Relaxed structures from a DFT study of SiFI2 adsorbed on Si-terminated Mo5Si3(110)

They can include metastable forms and reference structures, such as a clean host or a free molecule. Learned potentials proposed many of the starting structures, and made any amorphous part.

A slab (FI2Mo30Si25), relaxed in rev-vdW-DF2 with the first 21 atoms held:
58
Lattice="10.0396 0 0 -0.743 10.012 0 0 0 22.5" pbc="T T F"
Si 9.141 0.834 6
Si 7.344 2.503 6
Si 5.547 4.172 6
Si 3.75 5.84 6
Si 1.953 7.509 6
Si 0.156 9.178 6
Mo 6.842 0.161 7.01
Mo 1.4 1.508 7.01
Mo 3.248 3.498 7.01
Mo 7.846 4.845 7.01
Mo -0.346 6.835 7.01
Mo 4.251 8.183 7.01
Si 4.121 0.834 7.129
Si 0.527 4.172 7.129
Si 6.973 7.509 7.129
Mo 8.93 2.409 8.058
Mo 5.758 2.597 8.058
Mo 5.335 5.746 8.058
Mo 2.164 5.935 8.058
Mo 1.741 9.083 8.058
Mo 8.61 9.272 8.058
Si 0.776 0.843 9.39
Si 7.463 0.833 9.383
Mo 1.417 3.347 9.432
Si 3.873 4.167 9.383
Si 7.213 4.164 9.374
Mo -0.36 4.998 9.39
Mo 7.862 6.686 9.391
Si 0.287 7.518 9.375
Si 3.634 7.511 9.39
Mo 6.084 8.335 9.432
Mo 5.009 0.007 9.465
Mo 3.23 1.659 9.464
Mo 8.938 2.409 10.731
Mo 5.335 5.755 10.731
Mo 2.169 5.925 10.733
Mo 8.599 9.277 10.733
Mo 5.734 2.572 10.759
Mo 1.766 9.111 10.751
Si 0.44 4.25 11.738
Mo 7.839 4.839 11.706
Mo -0.346 6.836 11.706
Si 7.056 7.429 11.738
Mo 6.873 0.141 11.821
Mo 1.386 1.531 11.843
Mo 3.226 3.527 11.821
Mo 4.276 8.171 11.843
Si 4.121 0.834 11.855
Si 9.143 0.842 12.784
Si 7.345 2.521 12.787
Si 5.565 4.174 12.787
Si 3.756 5.843 12.784
Si 1.933 7.5 12.763
Si 0.147 9.158 12.763
I 2.013 2.83 14.28
I 5.524 8.892 14.28
Si 4.253 0.976 14.373
F 2.482 9.882 15.022

A slab (FI2Mo30Si25), relaxed in rev-vdW-DF2 with the first 21 atoms held:
58
Lattice="10.0396 0 0 -0.743 10.012 0 0 0 22.5" pbc="T T F"
Si 9.141 0.834 6
Si 7.344 2.503 6
Si 5.547 4.172 6
Si 3.75 5.84 6
Si 1.953 7.509 6
Si 0.156 9.178 6
Mo 6.842 0.161 7.01
Mo 1.4 1.508 7.01
Mo 3.248 3.498 7.01
Mo 7.846 4.845 7.01
Mo -0.346 6.835 7.01
Mo 4.251 8.183 7.01
Si 4.121 0.834 7.129
Si 0.527 4.172 7.129
Si 6.973 7.509 7.129
Mo 8.93 2.409 8.058
Mo 5.758 2.597 8.058
Mo 5.335 5.746 8.058
Mo 2.164 5.935 8.058
Mo 1.741 9.083 8.058
Mo 8.61 9.272 8.058
Mo 5 0.01 9.428
Si 0.767 0.841 9.379
Si 7.47 0.833 9.378
Mo 3.234 1.649 9.428
Mo 1.407 3.351 9.423
Si 3.873 4.174 9.378
Si 7.226 4.178 9.398
Mo -0.36 4.991 9.449
Mo 7.855 6.685 9.449
Si 0.27 7.498 9.378
Si 3.633 7.502 9.379
Mo 6.089 8.326 9.423
Mo 8.92 2.442 10.744
Mo 5.733 2.57 10.707
Mo 5.369 5.739 10.744
Mo 2.141 5.929 10.725
Mo 1.742 9.084 10.708
Mo 8.605 9.249 10.725
Mo 6.82 0.123 11.72
Mo 1.391 1.512 11.736
Mo 3.212 3.473 11.72
Mo 4.256 8.174 11.736
Si 4.111 0.824 11.847
Si 0.541 4.163 11.818
Si 6.963 7.523 11.818
Mo 7.823 4.822 11.856
Mo -0.333 6.85 11.853
Si 9.118 0.821 12.736
Si 3.737 5.817 12.736
Si 7.279 2.439 12.768
Si 5.487 4.102 12.767
Si 1.986 7.525 12.761
Si 0.169 9.212 12.761
F 8.051 5.074 14.249
Si 9.203 6.306 14.217
I 0.941 5.277 15.662
I 8.063 8.01 15.666

A slab (FI2Mo30Si25), relaxed in rev-vdW-DF2 with the first 21 atoms held:
58
Lattice="10.0396 0 0 -0.743 10.012 0 0 0 22.5" pbc="T T F"
Si 9.141 0.834 6
Si 7.344 2.503 6
Si 5.547 4.172 6
Si 3.75 5.84 6
Si 1.953 7.509 6
Si 0.156 9.178 6
Mo 6.842 0.161 7.01
Mo 1.4 1.508 7.01
Mo 3.248 3.498 7.01
Mo 7.846 4.845 7.01
Mo -0.346 6.835 7.01
Mo 4.251 8.183 7.01
Si 4.121 0.834 7.129
Si 0.527 4.172 7.129
Si 6.973 7.509 7.129
Mo 8.93 2.409 8.058
Mo 5.758 2.597 8.058
Mo 5.335 5.746 8.058
Mo 2.164 5.935 8.058
Mo 1.741 9.083 8.058
Mo 8.61 9.272 8.058
Mo 4.999 0.009 9.423
Si 0.771 0.836 9.377
Si 7.464 0.837 9.374
Mo 3.235 1.65 9.423
Mo 1.407 3.351 9.425
Si 3.876 4.173 9.378
Si 7.236 4.184 9.413
Mo -0.361 4.991 9.447
Si 0.264 7.495 9.387
Si 3.631 7.501 9.379
Mo 6.09 8.323 9.424
Mo 7.854 6.68 9.457
Mo 8.924 2.438 10.742
Mo 5.745 2.586 10.694
Mo 5.38 5.736 10.748
Mo 2.137 5.92 10.723
Mo 1.734 9.084 10.715
Mo 8.595 9.246 10.719
Mo 6.819 0.099 11.712
Mo 1.403 1.535 11.726
Mo 3.21 3.476 11.721
Mo 4.265 8.172 11.731
Si 4.114 0.825 11.826
Si 0.52 4.178 11.82
Si 6.977 7.495 11.829
Mo -0.321 6.894 11.888
Mo 7.827 4.782 11.954
Si 9.124 0.826 12.721
Si 7.267 2.386 12.744
Si 3.75 5.822 12.729
Si 2.009 7.511 12.747
Si 5.47 4.102 12.764
Si 0.175 9.257 12.762
Si 9.348 6.996 14.318
I 8.265 4.677 14.861
F 8.214 7.924 15.022
I 1.207 7.198 15.985

A slab (FI2Mo30Si25), relaxed in rev-vdW-DF2 with the first 21 atoms held:
58
Lattice="10.0396 0 0 -0.743 10.012 0 0 0 22.5" pbc="T T F"
Si 9.141 0.834 6
Si 7.344 2.503 6
Si 5.547 4.172 6
Si 3.75 5.84 6
Si 1.953 7.509 6
Si 0.156 9.178 6
Mo 6.842 0.161 7.01
Mo 1.4 1.508 7.01
Mo 3.248 3.498 7.01
Mo 7.846 4.845 7.01
Mo -0.346 6.835 7.01
Mo 4.251 8.183 7.01
Si 4.121 0.834 7.129
Si 0.527 4.172 7.129
Si 6.973 7.509 7.129
Mo 8.93 2.409 8.058
Mo 5.758 2.597 8.058
Mo 5.335 5.746 8.058
Mo 2.164 5.935 8.058
Mo 1.741 9.083 8.058
Mo 8.61 9.272 8.058
Mo 5.001 0.01 9.423
Si 0.773 0.835 9.38
Si 7.466 0.836 9.374
Mo 3.236 1.654 9.422
Mo 1.407 3.353 9.425
Si 3.876 4.175 9.378
Si 7.232 4.19 9.413
Si 0.264 7.495 9.394
Si 3.63 7.502 9.377
Mo 6.09 8.323 9.423
Mo -0.36 4.992 9.451
Mo 7.857 6.681 9.456
Mo 8.924 2.443 10.735
Mo 5.747 2.588 10.696
Mo 5.38 5.741 10.748
Mo 2.133 5.923 10.721
Mo 1.737 9.083 10.712
Mo 8.598 9.248 10.728
Mo 6.819 0.104 11.71
Mo 1.403 1.536 11.733
Mo 3.207 3.478 11.72
Mo 4.273 8.18 11.722
Si 4.115 0.83 11.825
Si 0.518 4.181 11.826
Si 6.983 7.498 11.827
Mo -0.321 6.897 11.909
Mo 7.827 4.781 11.954
Si 9.13 0.835 12.718
Si 7.271 2.388 12.745
Si 3.745 5.826 12.727
Si 2.017 7.52 12.748
Si 5.468 4.108 12.763
Si 0.193 9.257 12.764
Si 9.364 6.971 14.352
I 8.258 4.649 14.85
F 0.506 6.972 15.466
I 7.691 8.496 15.484

A slab (FI2Mo30Si25), relaxed in rev-vdW-DF2 with the first 21 atoms held:
58
Lattice="10.0396 0 0 -0.743 10.012 0 0 0 22.5" pbc="T T F"
Si 9.141 0.834 6
Si 7.344 2.503 6
Si 5.547 4.172 6
Si 3.75 5.84 6
Si 1.953 7.509 6
Si 0.156 9.178 6
Mo 6.842 0.161 7.01
Mo 1.4 1.508 7.01
Mo 3.248 3.498 7.01
Mo 7.846 4.845 7.01
Mo -0.346 6.835 7.01
Mo 4.251 8.183 7.01
Si 4.121 0.834 7.129
Si 0.527 4.172 7.129
Si 6.973 7.509 7.129
Mo 8.93 2.409 8.058
Mo 5.758 2.597 8.058
Mo 5.335 5.746 8.058
Mo 2.164 5.935 8.058
Mo 1.741 9.083 8.058
Mo 8.61 9.272 8.058
Si 0.787 0.826 9.378
Si 7.453 0.84 9.383
Mo 3.248 1.652 9.434
Mo 1.408 3.349 9.428
Si 3.861 4.187 9.385
Si 7.209 4.165 9.378
Mo -0.361 4.986 9.418
Mo 7.85 6.681 9.379
Si 0.296 7.513 9.38
Si 3.631 7.524 9.445
Mo 6.085 8.335 9.41
Mo 5.011 0.009 9.46
Mo 8.932 2.422 10.715
Mo 5.32 5.774 10.745
Mo 8.569 9.275 10.705
Mo 5.755 2.559 10.75
Mo 2.145 5.941 10.775
Mo 1.779 9.071 10.793
Mo 1.43 1.523 11.721
Mo 3.232 3.461 11.724
Mo 7.823 4.841 11.722
Mo -0.496 6.794 11.678
Si 6.988 7.459 11.725
Mo 6.876 0.198 11.831
Si 4.11 0.822 11.834
Si 0.515 4.164 11.822
Mo 4.324 8.225 12.023
Si 5.52 4.159 12.748
Si 0.07 9.156 12.697
Si 9.2 0.893 12.753
Si 7.366 2.544 12.81
Si 3.748 5.809 12.768
Si 1.633 7.331 12.862
Si 3.107 8.279 14.309
I 5.977 8.955 14.319
I 3.049 0.363 15.425
F 3.491 7.366 15.596
